Computed values

crystal; symmetry; case; functional; result
MoAl5(10-10) slab; P6322; 4.2 Å thick; GGA-PBEsol; "average nearest-neighbor distance ⟨dNN⟩ 2.634 angstrom; film thickness t from the outermost nuclear positions 2.937 angstrom; smallest interatomic separation 2.590 angstrom"
Janus SnSSe; -; 2D slab, 3L; PBE+D3(BJ); "average nearest-neighbor distance ⟨dNN⟩ 2.642 angstrom; geometric thickness (center to center of the outermost atoms) 14.95 angstrom; average spacing between adjacent layers 5.935 angstrom"
Heusler MnNi2Sb(110) slab; Fm-3m; 4.2 Å thick; DFT-LDA; "average nearest-neighbor distance ⟨dNN⟩ 2.443 angstrom; film thickness t from the outermost nuclear positions 2.614 angstrom; smallest interatomic separation 2.409 angstrom"
LiSr2Ge3(010) slab; Pnnm; 5.9 Å thick; GGA-PBEsol; "average nearest-neighbor distance ⟨dNN⟩ 2.780 angstrom; film thickness t from the outermost nuclear positions 4.784 angstrom; smallest interatomic separation 2.507 angstrom"
VFe; -; film, in (110) orientation,, ca. 10 Å thick, outermost vanadium exchanged for titanium; GGA-PBE; "average nearest-neighbor distance ⟨dNN⟩ 2.406 angstrom; geometric thickness (center to center of the outermost atoms) 8.520 angstrom; substituent–host NN distance in the slab 2.526 angstrom"
In4AlPAs4(11-20) slab; R3m; 6.4 Å thick; GGA-PBE; "average nearest-neighbor distance ⟨dNN⟩ 2.576 angstrom; film thickness t from the outermost nuclear positions 4.921 angstrom; smallest interatomic separation 2.446 angstrom"
Th2Ag(101) slab; I4/mcm; 11.3 Å thick; r²SCAN; "average nearest-neighbor distance ⟨dNN⟩ 3.087 angstrom; film thickness t from the outermost nuclear positions 9.701 angstrom; smallest interatomic separation 2.885 angstrom"
WMoSSe3; Pmn21; 2D slab, 3L; PBE+D3(BJ); "average nearest-neighbor distance ⟨dNN⟩ 2.469 angstrom; geometric thickness (center to center of the outermost atoms) 16.07 angstrom; average spacing between adjacent layers 6.332 angstrom"